Crystal  Symmetry  Case  Method  Remark  Result
Au2PbP2(110) surface  Cmcm, #63  6.4 Å thin film  PET-OMat-S (machine-learned potential)  -  surface energy 0.3 J/m²
Hg2GeO4  Fddd, #70  neutral mercury on the germanium site, vs. pure elements, 28 atoms/cell  DFT-LDA  doubtful: it includes the strain energy of another functional's geometry  formation energy 5.8 eV